When an ordered monolayer of the carboxylic acid C13H10O2 (R-COOH → RCOO* + ½ H2, R = biphenyl-4-yl) on adsorbate-free Ta(110) surface (Γ = 5.21 molecules nm⁻², 2/cell) is calculated with rev-vdW-DF2 (remark: this kind of calculation missed its lab check; a carboxylate has bent over, and binds through its carbon too), the monolayer thickness (top atom of the uncoated surface to top atom of the molecules, excluding H) is 10.5 angstrom.

We ran r2SCAN+rVV10//rev-vdW-DF2 on the reaction cyclo[C(CC)CHCHCHCH]* → CHCHCHCHCCC* on Mo(110) precovered with 10.7 O per nm² (1.12 nm² cell) (remark: the same calculation in rev-vdW-DF2 missed its lab check on clean surfaces' barriers; the layer has a lower arrangement that the search missed; the barrier may be far too high, as the path may not begin at the reactant's lowest pose; the layer rearranges into a higher form than its reference, and a lower one may exist) and found that its ΔEa,app (covered − clean), with gas-phase reference states is 3.07 eV.

We ran rev-vdW-DF2 on the band of the bend of OH bonded to Si (mixed with the Si-O stretch of OH bonded to Si; 2 modes per cell) at the reacting site after the step O-H* + SiH3(NiPr2) → O-SiH3* + HNiPr2 on α-cristobalite SiO2(101) with 4.9 single silanols per nm² (1.6 nm² cell) (remark: not checked against measurements; another conformer than in r2SCAN+rVV10; the product may have lower forms) and found that its per-cell infrared absorption intensity for light polarized normal to the surface is 140 km/mol.

When one NO molecule in SiBCN (amorphous, 8 at% H, model formula Si28B24N54C8H10) (at one cell's bottleneck, in a ring of 8 Si, 3 B and 11 N atoms, centred 1.95 Å from the nearest atom of the undisturbed glass, closest contact O to H 2.00 Å, at the transition state) is calculated with r2SCAN+rVV10 (remark: the glass is a bond-switching model; the search can miss sites where the gas takes an electron or reacts; for the intact gas, which may also react with the glass), the highest harmonic frequency of the guest (host atoms fixed) is 1880 cm^-1, the ω_harm of the guest (2nd highest mode, fixed host) is 350 cm^-1, the 3rd largest harmonic wavenumber of the guest species with the host immobilized is 230 cm^-1, the 4th highest harmonic frequency from the guest-only partial Hessian is 200 cm^-1 and the 5th highest harmonic frequency from the guest-only partial Hessian is 160 cm^-1.

We ran PBEsol on the band of the free N-H stretch of hydrogen-bonded NH2 bonded to Hf and Si (one mode per cell) at the reacting site after the step N-H* + HfCl4 → N-HfCl3* + HCl on β-Si3N4(10-10) with 4.5 NH2 and 4.5 NH per nm² (1.3 nm² cell) (remark: the product may have lower forms) and found that its mean internuclear distance r of the bonds taking part in the stretch is 1.028 angstrom.

We ran r2SCAN with HSE06 band edges on a substitutional Pt impurity at the In site in ordered In0.5Al0.5P in P-4m2 (remark: spin-orbit coupling matters here, and is left out; less sure for a partly filled d or f shell) and found that its (+1/0) CTL above the VBM is 0.56 eV, its (+1/0) CTL below the CBM is 1.71 eV, its (0/-1) CTL above the VBM is 1.12 eV, its (0/-1) CTL below the CBM is 1.14 eV, its (-1/-2) CTL above the VBM is 1.72 eV and its (-1/-2) CTL below the CBM is 0.55 eV.

We ran HSE06 on In_P near the Al2O3/In-terminated InP(001) interface (4.7 Å into the InP from interface 2, the lower cation-terminated (001) face of InP against Al2O3, at a site bonded to 4 In) (remark: one site in one model) and found that its net magnetic moment (spin only) in charge state +1 is 1 μB, its minimum bond length at the In atom (In–In bond), charge state +1 is 2.748 angstrom, its q_IAO(In), charge state +1 is -0.03 e and its largest atomic Hirshfeld spin population, on In, charge state +1 is 0.28 μB.

When the reaction O-H* + BBr3 → O-BBr2* + HBr (first ligand exchange) on monoclinic HfO2(-111) hydroxylated to 2.3 terminal OH/nm² and 2.3 bridging OH/nm² (A_cell = 1.31 nm²) is calculated with RPBE//r2SCAN+rVV10 (remark: not checked against measurements), the reaction energy from separated reactants to separated products is -0.36 eV and the reaction energy at the best site found, after byproduct desorption and relative to the separated reactants is -1.21 eV.

When a Ga atom (bonded to 4 O; 2.57 Å from the defect) at interstitial H (charge -1; as a hydroxyl; nearest metals Ga at 2.6 Å, Ga at 2.6 Å, In at 2.6 Å, Ga at 2.6 Å and In at 2.7 Å) in amorphous In-Ga-Zn oxide (In:Ga:Zn = 3:2:1) is calculated with r2SCAN (remark: such values missed their lab check; a learned potential made the glass; it may ionize in a larger cell; metals trap two of the electrons, and in HSE06 such forms are almost never as stable as charge +1), the ⁷¹Ga quadrupole coupling C_Q (eQV_zz/h) is 13.4 MHz and the electric field gradient asymmetry parameter is 0.65.

When Zn diffusion along the coincidence interface of Ru(0001) with O-terminated α-quartz SiO2(0001) (matched at 13:4 surface cells, rotated by 13.9°, SiO2 strained by -0.9% and -0.9%) is calculated with RPBE (remark: the same calculation in r2SCAN missed its lab check; an idealized interface; metastable, as the host can rebuild around the defect), the energy of interstitial or interstitialcy Zn above the most favourable Zn configuration there is 0.27 eV.

We ran r2SCAN with a full core hole on an O atom (neighbours Zn at 1.97 Å (which has 4 O), Zn at 1.98 Å (4 O), Zn at 2.02 Å (4 O), In at 2.16 Å (6 O)) in non-crystalline In-Zn oxide of metal composition In:Zn = 1:2 (sample 3, generated by quenching, no defect introduced, smeared by 1 eV, energy axis anchored to the peak position measured for ZnO) (remark: such values missed their lab check; a learned potential made the glass) and found that its photon energy at which the O K-edge absorption cross section first reaches 0.25 Mb is 532.01 eV, its O K-edge XAS centroid (528–548 eV) is 538.54 eV, its photon energy of the 1st of 3 absorption maxima at the oxygen K edge is 534.5 eV, its O K-edge XAS peak position (peak 2 of 3) is 537.2 eV and its O K-edge XANES peak position (peak 3 of 3) is 544.5 eV.

When Ru on Sn's site in Zn2SnO4 in P4122 (with the pure elements as reservoirs) is calculated with r2SCAN with HSE06 band edges (remark: not checked against measurements), the defect formation enthalpy with the Fermi energy at midgap is 1.98 eV and the favoured charge state with the Fermi energy at the middle of the band gap is 1 e.

When CH3CH(CH3)OH adsorbed on Rh(111) precovered with 1.9 (EtCp) per nm² (1.57 nm² cell) is calculated with r2SCAN+rVV10//rev-vdW-DF2 (remark: the same calculation in rev-vdW-DF2 missed its lab check on clean surfaces; the slab's lower magnetic state isn't used), the E_ads (negative if bound) is -0.80 eV.

We ran HSE06 on r2SCAN geometries on a Ga atom (bonded to 4 O; 3.77 Å from the defect) at an O vacancy holding one H (charge -1; as H on metal; the missing O was bonded to 3 Ga; nearest metals Ga at 1.4 Å, Ga at 1.7 Å, Ga at 2.1 Å, Ga at 3.1 Å and Ga at 3.5 Å) in amorphous Ga2O3 (remark: such values missed their lab check; a learned potential made the glass; metals trap two of the electrons) and found that its ⁷¹Ga quadrupole coupling C_Q (eQV_zz/h) is -20.6 MHz.

We ran r2SCAN ΔSCF on r2SCAN+rVV10 geometries on an O atom (bonded to W, and to Al of the surface) of intact adsorbed WOCl4 on clean α-Al2O3(0001) slab (coverage = 0.73/nm2) (remark: its lab check passed, but had no case like this; partly dissociated, with a bond stretched by over 18%; at best metastable, as a reacted form is lower; a bond of the surface opens) and found that its O 1s XPS shift due to initial-state effects, measured from the substrate's own peak is 3.17 eV.

We ran r2SCAN + T-matrix and Boltzmann transport on a substitutional Ir impurity at the Ga site in zinc-blende GaAs (net charge: +1, unpaired electrons: 1, free-carrier scattering omitted) (remark: this method missed its lab check on dopants that give free carriers; the defect's scattering is probably a little low; leaves out scattering by the defect's spin or reorientation; rough, as its electronic state depends on the k-points) and found that its κph (T = 300 K, n_def = 1 × 10¹⁷ cm⁻³) is 42.2 W/m·K, its κ_lat(300 K) at a defect concentration of 1×10¹⁸ cm⁻³ is 40.0 W/m·K, its 300 K lattice thermal conductivity at a defect density of 1E19 cm-3 is 31.6 W/m·K, its kph (300 K, defect conc. 1e20 cm⁻³) is 16.2 W/m·K and its lattice part of the thermal conductivity at room temperature with 1 × 10²¹ defects per cm³ is 4.99 W/m·K.